[HSE06] BN (boron nitride) (space group F4̄3m), missing N atom (VN), charge 0, spin 1/2, about D2d symmetry, nucleus: B with 3 N at 1.53 to 1.60 Å, with the most spin, mean of 4 alike (remark: in a test radical the isotropic part was over 25% off the all-electron value): isotropic ¹¹B hyperfine coupling a = 114 MHz, axial ¹¹B hyperfine coupling b (A∥ = a + 2b) = 13.5 MHz